Simulation summary

wurtzite ZnO (P63mc, hexagonal), copper substituting for zinc complexed with a zinc monovacancy, charge 0, spin 3/2, about C1 symmetry, nucleus: Zn with 4 O at 1.94 to 2.00 Å, 5.63 Å from the atom with the most spin by HSE06 (remark: sensitive to the k-mesh; the isotropic part lacks core polarization) -> ⁶⁷Zn Fermi contact parameter a -5.99 MHz, ⁶⁷Zn dipolar hyperfine coupling T (A∥ = a_iso + 2T) -0.55 MHz